First-principles data

HLE17 run on cubic Zn4RhY (space group F-43m, no. 216) finished: median of the optical transition energies = 1.563 eV
GGA-PBEsol run on Pb3SnSe4 (space group R-3m) finished: average volume per atom = 27.9 Å³/atom
HSE run on RuVCoGa (space group F-43m) finished: calculated bandgap = 0.00 eV
GGA-PBEsol run on monoclinic Sn3Pb2HgTe5Se (space group Cm, no. 8) finished: formation energy from the elements = -0.29 eV atom⁻¹
vdW-DF run on orthorhombic Al3Ni (space group Pmmm, no. 47) finished: average volume per atom = 14.7 Å³/atom
SevenNet-0 (machine-learned potential) run on orthorhombic Al4AgCoSc2 (space group Amm2, no. 38) finished: formation energy from the elements = -0.48 eV atom⁻¹
r²SCAN run on In2ZrCl6 (space group P-31m) (remark: doubtful) finished: me* = 1.96 mₑ
r²SCAN run on Cs2AuI3Br2 (space group P-1) finished: formation energy from the elements = -1.18 eV atom⁻¹
GGA-PBEsol run on monoclinic MgAg2SiSeTe3 (space group Cm, no. 8) finished: bulk modulus = 48 GPa
GFN1-xTB (tight binding) run on tetragonal B7N2P5 (space group I-4m2, no. 119) finished: average volume per atom = 10.2 Å³/atom
LDA+SOC run on tetragonal Li8AuCu (space group I41/a, no. 88) finished: near-Fermi-level density of states (DOS, window half-width ≈ 0.4 eV) = 0.354 states/eV per atom
GGA-PBEsol run on FeAu2Ga (space group Fm-3m) (remark: not the ground state) finished: near-Fermi-level density of states (DOS, window half-width ≈ 0.2 eV) = 1.123 states/eV per atom, mean carrier speed at the Fermi energy = 2.798 10⁵ m/s, spin polarization ratio near the Fermi energy = -73.64 %, maximum site-projected spin moment = 2.900 Bohr magnetons, spin-orbit-induced magnetic anisotropy energy (positive for an easy axis) = 0.000 meV atom⁻¹, E_MCA/V (easy axis positive) = 0.000 MJ/m³
HSE run on monoclinic HgNa2SiSSe3 (space group Cm, no. 8), on the lattice of Ag2HgSiSSe3 finished: calculated minimum direct band gap = 2.244 eV, median of the optical transition energies = 6.651 eV
GGA-PBEsol run on monoclinic AuK2Rb2Br2Cl (space group P2/m, no. 10) finished: me* = 0.70 mₑ
GGA-PBEsol run on chalcostibite CuSbS2 (space group Pnma), -2.4% uniaxial strain along [010] finished: me* = 0.75 mₑ
rVV10 run on triclinic C11H12FIN4O3 (space group P1, no. 1), at 0.5 GPa finished: directional harmonic mean hole mass ⟨1/mh*⟩⁻¹ = 2.171 mₑ
GGA-PBEsol run on zircon-type VGdO4, +1.5% uniaxial strain along [110] (remark: doubtful) finished: directional harmonic mean hole mass ⟨1/mh*⟩⁻¹ = 5.473 mₑ
HSE run on tetragonal Ba2Ca2PBiS (space group I4mm, no. 107) finished: formation energy from the elements = -1.39 eV atom⁻¹
GGA-PBEsol run on Mn5Zn (space group Cmmm) finished: magnetic moment per atom = 0.48 μB/atom
PET-OMat-S (machine-learned potential) run on Sr2RhAl (space group R3m) finished: lowest zone-centre optic mode frequency (negative when imaginary) = 98.94 cm-1
PET-MAD-S 1.6 (machine-learned potential) run on tetragonal Al2Mo3 (space group P4/mbm, no. 127) finished: formation energy from the elements = 0.01 eV atom⁻¹
r²SCAN run on monoclinic C8H32B6CrO2 (space group P21/c, no. 14), at 4.5 GPa (remark: not the ground state; doubtful: the run may have ended in a false, metastable or unconverged electronic or spin state) finished: calculated bandgap = 1.71 eV
r²SCAN run on tetragonal Mn2P (space group I4/mcm, no. 140) finished: formation energy from the elements = -0.01 eV atom⁻¹
r²SCAN+D3(BJ) run on orthorhombic CuZn7 (space group Fmmm, no. 69), -1.5% biaxial strain in the (010) plane (remark: doubtful: the k-mesh, or the interpolation on it, may be too coarse) finished: near-Fermi-level density of states (DOS, window half-width ≈ 0.2 eV) = 0.286 states/eV per atom
r²SCAN run on monoclinic Zn3HgBeSe5 (space group C2, no. 5), C2 order with 50% unlike pairs finished: directional harmonic mean hole mass ⟨1/mh*⟩⁻¹ = 0.275 mₑ, E_rel (reference: Imm2 ordering, 40% unlike pairs) = 0.093 meV atom⁻¹
r²SCAN run on monoclinic Sn4CuAuPd4 (space group Pm, no. 6) finished: minimum first-shell coordination distance d_min of Pd = 2.568 Å, longest Pd bond length in the first coordination shell = 3.053 Å
r²SCAN+rVV10 run on Sc6InGaAl4N12 (space group Cm) (remark: doubtful: it includes the strain energy of another functional's geometry) finished: formation energy from the elements = -1.55 eV atom⁻¹
MS0 run on AuCd-type PtMo, +0.5% uniaxial strain along [100] finished: average volume per atom = 14.9 Å³/atom
TASK run on orthorhombic NbTaRb2O6 (space group Imm2, no. 44) finished: calculated minimum direct band gap = 3.376 eV
MACE-MPA-0 (machine-learned potential) run on InBiS2 (space group R-3m) finished: bulk modulus = 73 GPa
HSE03 run on monoclinic W6Mo2Nb2Ta (space group Cm, no. 8) finished: near-Fermi-level density of states (DOS, window half-width ≈ 0.4 eV) = 0.383 states/eV per atom
r²SCAN run on cubic Co7Nb (space group Fm-3m, no. 225) finished: formation energy from the elements = 0.06 eV atom⁻¹